monoclinic Pa₂Fe₃Co in Cm by DFT (r2SCAN) -> density 11.63 g/cm³, energy above competing phases 107 meV/atom, cohesive energy 5.23 eV/atom, states at Fermi level 0.87 per eV per atom